| crystal | symmetry | case | functional | remark | result |
|---|---|---|---|---|---|
| Ti₅MoAl₂ | I4/mmm | - | r²SCAN | - | average volume per atom 16.3 Å³/atom |
| Pt₂Se | P2₁2₁2₁ | no spin | r²SCAN+rVV10 | - | average volume per atom 18.5 Å³/atom |
| Hf₃NbH₈ | Pm3̄m | - | derived from the RPA on formation and cohesion (on r²SCAN's orbitals) | - | RPA-calculated energy of formation per atom of hydrogen -0.53 eV |
| Na₁₀Ni₇Al₁₂O₃₆ | C2 | - | r²SCAN | the magnetic order is undecided | net spin moment 0.03 μ_B/atom |
| Nd₃Lu₃CrSbTe | P6̄ | - | GGA-PBEsol | - | K_0 60 GPa |
| BaAlSn₃ | Cm | - | r²SCAN | - | average volume per atom 31.2 Å³/atom |
| Mo₇B₂ | Pmmm | - | r²SCAN | - | formation energy per atom -0.01 eV per atom |
| ScTi₃Co₃Pd₉ | R3̄m | - | r²SCAN | - | average volume per atom 14.3 Å³/atom |